DFT results

Calculations on the etch step (*Ge)SiCl3 → *GeCl + SiCl2(g) (SiCl2 leaving; once the site has reacted with 2 HCl) on Si0.5Ge0.5(100)-(2×1), with one Cl on each dimer atom (at the Si that starts bonded to Cl at 2.03, Cl at 2.03, Cl at 2.04 and Ge at 2.43 Å, whose 2.03 Å bond breaks, whose 2.43 Å bond breaks, 1.22 nm² cell) with HSE06-D3(BJ)//r²SCAN+rVV10 with a ωB97M-V cluster correction (remark: r2SCAN+rVV10 missed its lab check on desorption; includes the strain of a crowded layer; may include the relief of strain in an etched pit; one random arrangement of the alloy) yield a net energy change of the reaction ending in isolated products of 1.76 eV and an energy required to desorb the volatile reaction product of 0.48 eV.
With rev-vdW-DF2, we obtain for HCO* → CH* + O* on Ir(111) with 7.8 × 10¹⁴ O atoms/cm² present beforehand (1.03 nm² cell) (remark: not checked against measurements) a reaction energy with each species adsorbed separately of 0.85 eV.
Calculations on the reaction [CH3S]* + Ru(EtCp)2 → EtCp* + [CH3S]Ru(EtCp) (Ru(EtCp)2 = bis(ethylcyclopentadienyl)ruthenium) at a full inhibitor layer of methanethiol (bound by MeSH → CH3S* + ½ H2; 6.2 per nm²), less one molecule per cell, on pristine (100) surface of TiN (1.78 nm² cell) with rev-vdW-DF2//r²SCAN+rVV10 (remark: not checked against measurements) yield a ΔE_rxn (separated reactants → separated products) of 3.89 eV.
With PBE0-D3(BJ) on r²SCAN+rVV10 geometries, we obtain for the reaction Si-O + H2S → Si-SH + H-O of one molecule with one Si-O bond in SiO2 (amorphous) (lowest found in a search over such bonds) (remark: the same calculation in r2SCAN+rVV10 missed its lab check on reaction energies; a learned potential made the glass) an energy change on reaction, starting from the free gas and the gas-free glass (negative when favoured) of -0.14 eV.
Calculations on the etch step Br2(g) → 2 Br (each on 1 Si) (Br2 breaking its Br-Br bond) on bare Si(100) slab with p(2×2) dimer buckling (1.18 nm² cell) with RPBE//r²SCAN+rVV10 (remark: not checked against measurements) yield an energy of the product state with respect to the non-interacting reactants of -4.01 eV.
With r²SCAN+rVV10, we obtain for the reaction C (second layer) + Si (top layer) → C (top layer) + Si (second layer) (direct exchange between the top two layers; the two bonded atoms swap places directly, with no adatom or vacancy to help) on Si(001)-(2×1):Cl at an in-plane strain of −1.5% (2.29 nm² cell) (remark: not checked against measurements) a reaction energy of 1.43 eV.
With optB88-vdW//rev-vdW-DF2, we obtain for the reaction Co(CH3CH(CH3)NC(CH2)NCH(CH3)CH3)* → Co* + CH3CH(CH3)NC(CH2)NCH(CH3)CH3* on Si-terminated CoSi2(111) (remark: this method puts whole depositions too far uphill) a reaction energy with each species adsorbed separately of -0.28 eV.
With rev-vdW-DF2, we obtain for breakdown of CH3N(C)CHC already adsorbed on cobalt (0001) into CH3NC* and CHC* (remark: not checked against measurements) a reaction energy with each species adsorbed separately of 0.06 eV.
With rev-vdW-DF2, we obtain for the reaction Ru(Me-amd)2* → Ru(Me-amd)* + Me-amd* on Al-terminated RuAl(100) (Me-amd: N,N'-dimethylacetamidinate) (remark: this method puts whole depositions too far uphill) a reaction energy with each species adsorbed separately of -0.01 eV.
With r²SCAN+rVV10//rev-vdW-DF2, we obtain for breakdown of CCC already adsorbed on Al-terminated Al3Ti(110) into C2* and adsorbed C (remark: not checked against measurements) a reaction energy with each species adsorbed separately of 1.74 eV.
Calculations on the reaction CHNH2* → CNH2* + H* on Al/Sc-terminated Al3Sc(111) with r²SCAN+rVV10//rev-vdW-DF2 (remark: not checked against measurements) yield a reaction energy with each species adsorbed separately of 0.53 eV.
With optB88-vdW//rev-vdW-DF2, we obtain for the bond-breaking step that turns adsorbed C2H4 into adsorbed CH2CH plus hydrogen adatom on Al/Co-terminated CoAl(110) (remark: not checked against measurements) a reaction energy with each species adsorbed separately of -0.18 eV.